Computed values

Formula	Space group	Case	Theory	Remark	Result
Ga<sub>2</sub>GeO<sub>5</sub>	Cmcm	O self-interstitial (O<sub>i</sub>)	r2SCAN with HSE06 band edges	-	transition level ε(3+/2+) measured from the VBM 0.91 eV
Fe<sub>3</sub>Co<sub>2</sub>Pt<sub>3</sub>	Immm	-	r2SCAN meta-GGA	-	Co quadrupolar asymmetry parameter η<sub>Q</sub> 0.23
Au(AsF6)F	Imma	-	r2SCAN meta-GGA	-	electric field gradient V<sub>zz</sub> at Au 22.8 ×10²¹ V/m²; Au quadrupolar asymmetry parameter η<sub>Q</sub> 0.52; modulus of the gold nuclear quadrupole coupling e²Qq/h 301 MHz; highest pure quadrupole resonance frequency of gold 157 MHz
WMo3Te6Se2	P-6m2	-	r2SCAN with spin–orbit coupling	The undoped crystal's own electrons and holes change the coefficient by 10 μV/K or more up to 10¹⁹ per cm³ at 600 K and up to 10²⁰ at 900 K, and the second set's often at heavier doping and lower temperature too. Those values, of which some even have their sign reversed, hang on the gap, and on giving electrons and holes the same relaxation time. r2SCAN usually makes a gap too narrow	relaxation-time-normalized electrical conductivity of the undoped crystal parallel to the c axis at room temperature 7.2e-06 ×10¹⁸ per Ω m s
Sc<sub>5</sub>CoRu<sub>4</sub>	P4/mmm	-	r2SCAN meta-GGA	-	magnetic Curie temperature 464 K; energy width of the spin-wave spectrum 499 meV
La2PdPtZn	P21/m	-	r2SCAN meta-GGA	-	electric field gradient V<sub>zz</sub> at Pt 34.5 ×10²¹ V/m²; Pt quadrupolar asymmetry parameter η<sub>Q</sub> 0.92
C<sub>10</sub>H<sub>10</sub>CoN<sub>4</sub>O<sub>4</sub>	P2<sub>1</sub>/c	-	r2SCAN+rVV10	-	Bader partial charge averaged over Co sites 1.44 e; Bader partial charge averaged over C sites 0.78 e; Bader partial charge averaged over O sites -1.27 e; Bader partial charge averaged over N sites -1.33 e; Bader partial charge averaged over H sites 0.12 e
Au<sub>2</sub>O(TeO<sub>3</sub>)<sub>2</sub>	Pba2	-	r2SCAN+rVV10	-	electric field gradient V<sub>zz</sub> at Au -5.57 ×10²¹ V/m²; Au quadrupolar asymmetry parameter η<sub>Q</sub> 0.54; modulus of the gold nuclear quadrupole coupling e²Qq/h 73.6 MHz; highest pure quadrupole resonance frequency of gold 38.6 MHz
Y<sub>6</sub>WO<sub>12</sub>	R-3	Cr replacing W (CrW), in the growth environment that most promotes this defect	r2SCAN with HSE06 band edges	further charges may be stable	ΔE<sub>f</sub>(q = +1) with the Fermi energy at the VBM 0.93 eV; ΔE<sub>f</sub>(q = 0) with the Fermi energy at the VBM 2.06 eV; ΔE<sub>f</sub>(q = -1) with the Fermi energy at the VBM 3.69 eV; ΔE<sub>f</sub>(q = -2) with the Fermi energy at the VBM 5.79 eV; ΔE<sub>f</sub>(q = -3) with the Fermi energy at the VBM 8.61 eV
ZnIn<sub>2</sub>Se<sub>2</sub>S<sub>2</sub>	P1	-	r2SCAN+rVV10	-	square root of the a-axis mean-square displacement of Se at 298 K 0.112 angstrom; square root of the b-axis mean-square displacement of Se at 298 K 0.108 angstrom; square root of the c-axis mean-square displacement (MSD) of Se at 298 K 0.110 angstrom; square root of the a-axis mean-square displacement of S at 298 K 0.110 angstrom; square root of the b-axis mean-square displacement of S at 298 K 0.112 angstrom; square root of the c-axis mean-square displacement (MSD) of S at 298 K 0.109 angstrom
AgAuH2F8	C2/m	-	r2SCAN+rVV10	-	electric field gradient V<sub>zz</sub> at Au 2.13 ×10²¹ V/m²; Au quadrupolar asymmetry parameter η<sub>Q</sub> 0.44; modulus of the gold nuclear quadrupole coupling e²Qq/h 28.2 MHz; highest pure quadrupole resonance frequency of gold 14.6 MHz
Rh<sub>2</sub>IrSe<sub>6</sub>	C2/m	-	r2SCAN meta-GGA	-	electric field gradient V<sub>zz</sub> at Ir 9.91 ×10²¹ V/m²; Ir quadrupolar asymmetry parameter η<sub>Q</sub> 0.50; modulus of the iridium nuclear quadrupole coupling e²Qq/h 195 MHz; highest pure quadrupole resonance frequency of iridium 102 MHz
Fd-3m YPt2(111) on R3m Sb2TeSe2(0001)	-	-	r2SCAN+rVV10	-	interface dipole (ID) -0.84 eV
Hf<sub>3</sub>O<sub>3</sub>N<sub>2</sub>	Cm	O-on-N antisite defect (ON), 2a position (0.82, 0, 0.06), optimal growth conditions for forming this defect	r2SCAN with HSE06 band edges	-	formation energy (E<sub>F</sub> = E<sub>g</sub>/2) -0.60 eV
ScGa<sub>7</sub>N<sub>8</sub>	Cm	Zr replacing Sc (ZrSc), in the growth environment that most promotes this defect	r2SCAN with HSE06 band edges	further charges may be stable	formation energy (E<sub>F</sub> = E<sub>g</sub>/2) -0.13 eV
CdSn<sub>0.75</sub>Si<sub>0.25</sub>As<sub>2</sub>	I-42d	chemically disordered alloy	HSE06 hybrid DFT	-	calculated band gap 0.5 eV